DFT results

Within rev-vdW-DF2 with HSE06 band edges, In on the Cu site (In_Cu) in cuprite cuprous oxide (using elemental reference phases for the atomic chemical potentials) (remark: not converged with the cell's size; not checked against measurements) is found to have a defect formation energy E^f for a mid-gap Fermi level of 0.32 eV and a stable charge state q at midgap EF of 0.00 e.

Within r²SCAN+rVV10 with HSE06 band edges, P on the Se site (P_Se) in monoclinic arsenic triselenide (Wyckoff site 4e with 2 As neighbors at an average distance of 2.41 Å, chemical potentials set to those of the pure elements) (remark: not checked against measurements) is found to have a defect formation energy E^f for a mid-gap Fermi level of 1.25 eV and a stable charge state q at midgap EF of -1 e.

As at an interstitial site (As_i) in hexagonal boron nitride (using elemental reference phases for the atomic chemical potentials) was studied in DFT-HSE06 (remark: a lower state may be missing; not checked against measurements), where its defect formation energy E^f for a mid-gap Fermi level equals 6.22 eV, its stable charge state q at midgap EF equals 0.00 e, its E_f(q = +3, EF = E_VBM) equals 3.09 eV, its E_f(q = +2, EF = E_VBM) equals 3.26 eV, its E_f(q = +1, EF = E_VBM) equals 4.01 eV and its E_f(q = 0, EF = E_VBM) equals 6.22 eV.

Interstitial B in wurtzite ZnO [P63mc] (with the pure elements as reservoirs) was studied in DFT-HSE06 (remark: a lower state may be missing; not checked against measurements), where its defect formation energy E^f for a mid-gap Fermi level equals -1.17 eV, its stable charge state q at midgap EF equals 3 e and its E_f(q = +3, EF = E_VBM) equals -4.99 eV.

Within DFT-HSE06, a P substitutional (P_Ge) in germanium (Ge) (using elemental reference phases for the atomic chemical potentials) (remark: an unsure finite-size correction; not checked against measurements) is found to have a defect formation energy E^f for a mid-gap Fermi level of 0.43 eV, a stable charge state q at midgap EF of 1 e and an E_f(q = +1, EF = E_VBM) of 0.05 eV.

Within rev-vdW-DF2 with HSE06 band edges, Ga on the Mo site (Ga_Mo) in 2H-molybdenum disulfide [P63/mmc] (using elemental reference phases for the atomic chemical potentials) (remark: not checked against measurements) is found to have a defect formation energy E^f for a mid-gap Fermi level of 4.44 eV and a stable charge state q at midgap EF of -1 e.

Na at an interstitial site (Na_i) in ζ-niobium pentoxide (using elemental reference phases for the atomic chemical potentials) was studied in r²SCAN with HSE06 band edges (remark: a lower state may be missing; not checked against measurements), where its defect formation energy E^f for a mid-gap Fermi level equals -2.37 eV and its stable charge state q at midgap EF equals 1 e.

Within r²SCAN+rVV10 with HSE06 band edges, P on the Se site (P_Se) in cristobalite-like germanium diselenide [I-42d] (using elemental reference phases for the atomic chemical potentials) (remark: not checked against measurements) is found to have a defect formation energy E^f for a mid-gap Fermi level of 1.44 eV and a stable charge state q at midgap EF of -1 e.